Calculated properties

| Compound | Space group | Case | Theory | Remark | Result |
|---|---|---|---|---|---|
| product complex (PC) for the ligand exchange Hf(CH₃O)₄(g) + Al(CH₃)₃(g) → Hf(CH₃O)₃(CH₃)(g) + Al(CH₃O)(CH₃)₂(g) | - | spin-zero state | r²SCAN-D4//ωB97X-D3(BJ) | not checked against measurements | H_rel (298 K, separated reactants as zero) -178.5 kJ/mol |
| gas-phase dissociation Te(OH)(OiPr)⁻ → Te(OH) + OiPr⁻ | - | - | ωB97M-V//ωB97X-D3(BJ) | not checked against measurements | dissociation energy D_0 1.78 eV |
| w-ZnO with 4.17% Ga and 2.08% compensating vacancies on the cation sublattice | - | no applied stress, one SQS realization with cell contents Zn₄₅Ga₂O₄₈ | r²SCAN+rVV10 | - | volume per cation 23.37 Å3; lattice parameter ratio c/a 1.608; mean wurtzite u value 0.3814 |
| zinc-blende GaP | F-43m | interstitial O, neutral, 1e20 defects/cm³ | PBEsol (partly with r²SCAN force constants) + T-matrix and Boltzmann transport | the same calculation in r2SCAN missed its lab check; rough, as an atom is too loosely held to be harmonic | average phonon-defect scattering rate at 0.5 THz due to force-constant changes only 0.028 ns⁻¹; average phonon-defect scattering rate at 1 THz due to force-constant changes only 8.4 ns⁻¹; average phonon-defect scattering rate at 1.5 THz due to force-constant changes only 2.3 ns⁻¹; average phonon-defect scattering rate at 2 THz due to force-constant changes only 11 ns⁻¹; average phonon-defect scattering rate at 3 THz due to force-constant changes only 39 ns⁻¹ |